IrNiAg₅ (Cm, monoclinic)
functional: r²SCAN
density: 11.90 g/cm³
mean distance to the nearest neighbour: 2.721 Å
lattice constant a: 9.500 Å
lattice constant b: 2.737 Å
lattice constant c: 8.513 Å
β of the conventional cell: 95.11 °